DFT results

Task: estimate the scalar-relativistic MP2 result for the chlorine–barium neutral-atom pair in isolation (lowest electronic state found, relative to the separate atoms) (remark: not checked against measurements).
Answer: interaction energy (0.9 Å apart) 258.4 eV, interaction energy (1 Å apart) 178.5 eV, interaction energy (1.1 Å apart) 123.8 eV, interaction energy (1.2 Å apart) 84.55 eV, interaction energy (1.3 Å apart) 57.57 eV and interaction energy (1.4 Å apart) 39.16 eV

Task: estimate the scalar-relativistic CCSD(T) result for an isolated pair of neutral Mg and Bi atoms (lowest electronic state found, relative to the separate atoms) (remark: not checked against measurements; lacks spin-orbit coupling, which matters here).
Answer: interaction energy (1 Å apart) 132.3 eV, interaction energy (1.1 Å apart) 86.20 eV, interaction energy (1.2 Å apart) 57.56 eV, interaction energy (1.3 Å apart) 39.35 eV, interaction energy (1.4 Å apart) 27.40 eV and interaction energy (1.5 Å apart) 19.22 eV

Task: estimate the scalar-relativistic MP2 result for the boron–barium neutral-atom pair in isolation (lowest electronic state found, relative to the separate atoms) (remark: not checked against measurements; less sure, as one determinant describes the pair poorly).
Answer: interaction energy (2.2 Å apart) -0.585 eV

Q: What does scalar-relativistic CCSD(T) give for the boron–carbon neutral-atom pair in isolation (lowest electronic state found, relative to the separate atoms) (remark: not checked against measurements; less sure, as one determinant describes the pair poorly)?
A: The interaction energy (0.8 Å apart) is 20.69 eV.

Q: What does scalar-relativistic PBE0 give for the titanium–rhodium neutral-atom pair in isolation (lowest electronic state found, relative to the separate atoms) (remark: not checked against measurements)?
A: The interaction energy (0.6 Å apart) is 950.8 eV, the interaction energy (0.7 Å apart) is 530.0 eV, the interaction energy (0.8 Å apart) is 298.0 eV, the interaction energy (0.9 Å apart) is 172.3 eV, the interaction energy (1 Å apart) is 101.4 eV and the interaction energy (1.1 Å apart) is 59.40 eV.

Task: estimate the scalar-relativistic Hartree-Fock result for the beryllium–phosphorus neutral-atom pair in isolation (lowest electronic state found, relative to the separate atoms) (remark: not checked against measurements).
Answer: interaction energy (0.07 Å apart) 7860.8 eV, interaction energy (0.1 Å apart) 4685.7 eV, interaction energy (0.125 Å apart) 3297.9 eV, interaction energy (0.15 Å apart) 2439.7 eV, interaction energy (0.2 Å apart) 1489.5 eV and interaction energy (0.25 Å apart) 1002.5 eV

Task: estimate the scalar-relativistic PBE0 result for the germanium–molybdenum neutral-atom pair in isolation (lowest electronic state found, relative to the separate atoms) (remark: not checked against measurements).
Answer: interaction energy (0.3 Å apart) 8503.9 eV, interaction energy (0.35 Å apart) 5720.8 eV, interaction energy (0.4 Å apart) 3956.1 eV, interaction energy (0.45 Å apart) 2843.8 eV, interaction energy (0.5 Å apart) 2097.1 eV and interaction energy (0.6 Å apart) 1103.9 eV

Task: estimate the scalar-relativistic ωB97M-V result for an isolated pair of neutral W and Pt atoms (lowest electronic state found, relative to the separate atoms) (remark: not checked against measurements).
Answer: interaction energy (0.45 Å apart) 7597.9 eV, interaction energy (0.5 Å apart) 5336.3 eV, interaction energy (0.6 Å apart) 2699.5 eV, interaction energy (0.7 Å apart) 1477.3 eV, interaction energy (0.8 Å apart) 843.5 eV and interaction energy (0.9 Å apart) 495.2 eV

Task: estimate the scalar-relativistic LDA result for the lanthanum–bismuth neutral-atom pair in isolation (lowest electronic state found, relative to the separate atoms) (remark: not checked against measurements; lacks spin-orbit coupling, which matters here).
Answer: interaction energy (1.2 Å apart) 170.8 eV, interaction energy (1.3 Å apart) 116.9 eV, interaction energy (1.4 Å apart) 80.91 eV, interaction energy (1.5 Å apart) 56.06 eV, interaction energy (1.6 Å apart) 38.54 eV and interaction energy (1.8 Å apart) 17.22 eV

Task: estimate the scalar-relativistic MP2 result for the sodium–cesium neutral-atom pair in isolation (lowest electronic state found, relative to the separate atoms) (remark: not checked against measurements).
Answer: interaction energy (0.2 Å apart) 10576.8 eV, interaction energy (0.25 Å apart) 6523.9 eV, interaction energy (0.3 Å apart) 4343.0 eV, interaction energy (0.4 Å apart) 2144.9 eV, interaction energy (0.45 Å apart) 1553.5 eV and interaction energy (0.5 Å apart) 1154.9 eV

Q: What does scalar-relativistic Hartree-Fock give for an isolated pair of neutral Mn and La atoms (lowest electronic state found, relative to the separate atoms) (remark: not checked against measurements)?
A: The interaction energy (0.3 Å apart) is 8681.1 eV, the interaction energy (0.35 Å apart) is 5855.2 eV, the interaction energy (0.4 Å apart) is 4107.3 eV, the interaction energy (0.45 Å apart) is 2923.7 eV, the interaction energy (0.5 Å apart) is 2085.5 eV and the interaction energy (0.6 Å apart) is 1126.4 eV.

Q: What does scalar-relativistic Hartree-Fock give for the ruthenium–lanthanum neutral-atom pair in isolation (lowest electronic state found, relative to the separate atoms) (remark: not checked against measurements)?
A: The interaction energy (0.35 Å apart) is 9127.9 eV, the interaction energy (0.4 Å apart) is 6317.6 eV, the interaction energy (0.45 Å apart) is 4559.9 eV, the interaction energy (0.5 Å apart) is 3373.0 eV, the interaction energy (0.6 Å apart) is 1901.0 eV and the interaction energy (0.7 Å apart) is 1098.7 eV.

Task: estimate the scalar-relativistic ωB97M-V result for the zinc–lanthanum neutral-atom pair in isolation (lowest electronic state found, relative to the separate atoms) (remark: not checked against measurements).
Answer: interaction energy (0.7 Å apart) 771.3 eV, interaction energy (0.8 Å apart) 458.9 eV, interaction energy (0.9 Å apart) 276.2 eV, interaction energy (1 Å apart) 171.8 eV, interaction energy (1.1 Å apart) 111.0 eV and interaction energy (1.2 Å apart) 73.76 eV

Task: estimate the scalar-relativistic CCSD(T) result for the iron–copper neutral-atom pair in isolation (lowest electronic state found, relative to the separate atoms) (remark: not checked against measurements; less sure, as one determinant describes the pair poorly).
Answer: interaction energy (1 Å apart) 77.90 eV

Task: estimate the scalar-relativistic r2SCAN result for the titanium–niobium neutral-atom pair in isolation (lowest electronic state found, relative to the separate atoms) (remark: not checked against measurements; r2SCAN's free Ti atom has a configuration that isn't the lowest in CCSD(T)).
Answer: interaction energy (1.5 Å apart) 4.925 eV, interaction energy (1.6 Å apart) 1.074 eV, interaction energy (1.8 Å apart) -2.061 eV and interaction energy (2 Å apart) -2.463 eV

Q: What does scalar-relativistic Hartree-Fock give for the silicon–bromine neutral-atom pair in isolation (lowest electronic state found, relative to the separate atoms) (remark: not checked against measurements)?
A: The interaction energy (1.1 Å apart) is 64.50 eV, the interaction energy (1.2 Å apart) is 43.06 eV, the interaction energy (1.3 Å apart) is 27.85 eV, the interaction energy (1.4 Å apart) is 17.27 eV, the interaction energy (1.5 Å apart) is 10.06 eV and the interaction energy (1.6 Å apart) is 5.226 eV.